Computed values

rev-vdW-DF2 predicts that the reaction SiCl* → Cl* + Si* on Ni-terminated δ-Ni2Si(100) (axes b < a < c) precovered with 15.3 Si per nm² (surface cell area 1.05 nm²) (remark: not checked against measurements; the surface itself rearranges) has a reaction energy (each species adsorbed separately) of -0.03 eV.

optB88-vdW//rev-vdW-DF2 predicts that CH3CHCH(ads) → CH3CCH(ads) + H(ads) on Ti5Si3(0001) with mixed Si/Ti termination (remark: not checked against measurements; the program warned about an electronic state) has a reaction energy (each species adsorbed separately) of -1.97 eV.

r2SCAN+rVV10//rev-vdW-DF2 predicts that the reaction Ti(cyclo[CCHCHCHCHCH])(C6H6)* → Ti(C6H6)* + cyclo[CCHCHCHCHCH]* on Si/Ti-terminated C54-TiSi2(131) (axes a < b < c) (remark: this method puts whole depositions too far uphill) has a reaction energy (each species adsorbed separately) of -0.36 eV.

RPBE//rev-vdW-DF2 predicts that bond scission in CH3CH(CH2)CH3* forming CH3C(CH2)CH3* + H* on Al-terminated θ-CuAl2(001) after preadsorption of 8.2 N atoms nm⁻² (surface cell area 1.46 nm²) (remark: not checked against measurements; the surface itself rearranges; the layer rearranges into a higher form than its reference, and a lower one may exist; the layer rearranges into a lower form than its reference; the layer has a lower arrangement that the search missed; the search may have missed a lower arrangement of the layer; may include a further rebuilding of the surface) has a reaction energy (each species adsorbed separately) of 0.26 eV.

r2SCAN+rVV10//rev-vdW-DF2 predicts that the reaction Hf(cyclo[CCHCHCHCH])(CH3)2(Cp)* → Hf(CH3)2(Cp)* + cyclo[CCHCHCHCH]* on Si-terminated HfSi(210) (axes b < c < a) (remark: this method puts whole depositions too far uphill; an adsorbate's ring lies on the surface, and has nearly left its metal) has a reaction energy (each species adsorbed separately) of -0.71 eV.

r2SCAN+rVV10//rev-vdW-DF2 predicts that the reaction Al(N(CH3)2)2(Me-amd)* → Al(N(CH3)2)2* + Me-amd* on Al-terminated Ni2Al3(10-11) (Me-amd: N,N'-dimethylacetamidinate) (remark: this method puts whole depositions too far uphill) has a reaction energy (each species adsorbed separately) of -0.49 eV.

rev-vdW-DF2 predicts that the surface reaction HCOOH* → COOH* + H* over Rh(211) in the presence of 1.7 adsorbed acac groups per nm² (1.78 nm² cell, acac: acetylacetonate) (remark: not checked against measurements) has a reaction energy (each species adsorbed separately) of -0.94 eV.

r2SCAN+rVV10 predicts that the ligand transfer F* + Sn(acac)2 → acac* + SnF(acac), which hands acac to a top Sn atom (originally bonded to 6 F) on SnF4(001) (1.65 nm² cell) (remark: not checked against measurements) has a reaction energy (from the separated reactants to the separated products) of -0.83 eV, a reaction energy (from the separated reactants to the adsorbed products, before desorption) of -1.76 eV and a desorption energy of the gaseous product of 0.93 eV.

HSE06-D3(BJ)//r2SCAN+rVV10 gives the reaction O-H* + O-Sn(OH)3* → (O)2Sn(OH)2* + H2O (condensation; following O-H* + SnCl4 → O-SnCl3* + HCl and then O-SnCl3* + H2O → O-SnCl2(OH)* + HCl and then O-SnCl2(OH)* + H2O → O-SnCl(OH)2* + HCl and then O-SnCl(OH)2* + H2O → O-Sn(OH)3* + HCl; the grafted Sn is bonded to one O and one OH of the surface) on amorphous SiO2 surface with 4.1 OH groups per square nanometer (1.45 nm² supercell) (remark: not checked against measurements; one patch of a glass that a learned potential made) a reaction energy (to the separated products) of 0.42 eV, a reaction energy (to the adsorbed products, before desorption) of -0.36 eV and a desorption energy of the gaseous product of 0.79 eV.

RPBE//rev-vdW-DF2 predicts that the reaction Hf(N(CH3)2)(NH2)(Cp)* → Hf(N(CH3)2)Cp(NH)* + H* on Hf/N-terminated HfN(100) (remark: this method puts whole depositions too far uphill) has a reaction energy (each species adsorbed separately) of -0.66 eV.

r2SCAN+rVV10 gives the reaction F* + H* → HF(g) (recombinative desorption) at two top atoms that face each other across a trough (Si-F and Ge-H) on otherwise H-covered Si(110) (1.25 nm² cell) (remark: not checked against measurements) a reaction energy (to the separated products) of 3.04 eV, a reaction energy (to the adsorbed products, before desorption) of 2.81 eV and a desorption energy of the gaseous product of 0.22 eV.

optB88-vdW//rev-vdW-DF2 gives N2H4(ads) → 2 NH2(ads) on Mo(321) with 10.8 preadsorbed F atoms per nm² (surface cell area 1.11 nm²) (remark: not checked against measurements; the layer rearranges into a higher form than its reference, and a lower one may exist) a reaction energy (each species adsorbed separately) of -1.97 eV.

RPBE//rev-vdW-DF2 predicts that SiH3OCH3* scission to SiH2OCH3* + H* on Si-terminated ZrSi2 (021) (axis convention c < a < b) (remark: not checked against measurements) has a reaction energy (each species adsorbed separately) of -1.16 eV.

r2SCAN+rVV10//rev-vdW-DF2 predicts that the reaction AlF* + H* → Al* + HF* on Al-terminated D023-ZrAl3(110) (remark: this method puts whole depositions too far uphill) has a reaction energy (each species adsorbed separately) of 1.76 eV.

rev-vdW-DF2 on r2SCAN+rVV10 geometries gives the reaction Sn-O + HBr → Sn-Br + H-O of one molecule with one Sn-O bond in amorphous SnO2 (at one 2.05 Å bond picked as typical, with the attacked Sn bonded to 6 O, and the leaving O to 3 Sn at angles of 102° and 130° to the bond) (remark: the same calculation in r2SCAN+rVV10 missed its lab check on reaction energies; a learned potential made the glass; other bonds change too; the search is unsure in glasses with a metal; includes a lasting rearrangement of the glass) a reaction energy (from the free gas and the empty glass, negative if favourable) of 2.97 eV.

r2SCAN+rVV10 predicts that the ligand transfer F* + CH3COOH → CH3COO* + HF, which hands CH3COO to a top Li atom (originally bonded to 5 F) on (100) LiF surface (1.18 nm² surface cell) (remark: not checked against measurements; the ligand ends on another atom) has a reaction energy (from the separated reactants to the separated products) of 0.58 eV.